Calculated properties

We ran DFT-r2SCAN on TiIrSi [Pnma, No. 62] and found that its mean Bader charge (Ti) is 1.51 e, its mean Bader charge (Ir) is -2.08 e and its mean Bader charge (Si) is 0.57 e. When RuTa₄S₈ [P6₃/mmc, No. 194] is calculated with DFT-r2SCAN, the mean Bader charge (Ru) is 0.68 e, the mean Bader charge (Ta) is 1.70 e and the mean Bader charge (S) is -0.94 e. When CeIn2 [Imma] is calculated with DFT-r2SCAN, the mean Bader charge (Ce) is 1.26 e and the mean Bader charge (In) is -0.63 e. We ran DFT-r2SCAN on NaTlGeF₆ [P312, No. 149] and found that its mean Bader charge (Na) is 0.91 e, its mean Bader charge (Tl) is 0.94 e, its mean Bader charge (Ge) is 2.79 e and its mean Bader charge (F) is -0.77 e. When VCl5 [P-1] is calculated with r²SCAN+rVV10, the mean Bader charge (V) is 1.97 e and the mean Bader charge (Cl) is -0.39 e. When Tl2CoCr2Se6 [C2/m] is calculated with DFT-r2SCAN, the mean Bader charge (Tl) is 0.60 e, the mean Bader charge (Co) is 0.65 e, the mean Bader charge (Cr) is 1.24 e and the mean Bader charge (Se) is -0.72 e. We ran DFT-r2SCAN on Ba6IrPd2 [Pnnm] and found that its mean Bader charge (Ba) is 0.89 e, its mean Bader charge (Ir) is -2.03 e and its mean Bader charge (Pd) is -1.65 e. We ran DFT-r2SCAN on BaCrThN₄ [P2₁/m, No. 11] and found that its mean Bader charge (Ba) is 1.51 e, its mean Bader charge (Cr) is 1.73 e, its mean Bader charge (Th) is 2.49 e and its mean Bader charge (N) is -1.43 e. When Ba₃In₂WO₉ [Immm, No. 71] is calculated with DFT-r2SCAN, the mean Bader charge (Ba) is 1.60 e, the mean Bader charge (In) is 1.97 e, the mean Bader charge (W) is 3.12 e and the mean Bader charge (O) is -1.32 e. When MnFe₆Co [R3̄m, No. 166] is calculated with DFT-r2SCAN, the mean Bader charge (Mn) is 0.32 e, the mean Bader charge (Fe) is -0.01 e and the mean Bader charge (Co) is -0.28 e. When TiGeAs [P4/nmm, No. 129] is calculated with DFT-r2SCAN, the mean Bader charge (Ti) is 1.42 e, the mean Bader charge (Ge) is -0.50 e and the mean Bader charge (As) is -0.92 e. When La₅Rh₂Ga₅ [C2/m, No. 12] is calculated with DFT-r2SCAN, the mean Bader charge (La) is 1.27 e, the mean Bader charge (Rh) is -1.24 e and the mean Bader charge (Ga) is -0.78 e.